According to GGA-PBEsol, a neutral Si vacancy in SiGe (C2/m) (under -1% of biaxial strain in the (11-20) plane ({110} on the underlying cubic axes), 36-atom cell, Si-rich) (remark: doubtful) has a formation energy of 2.40 eV.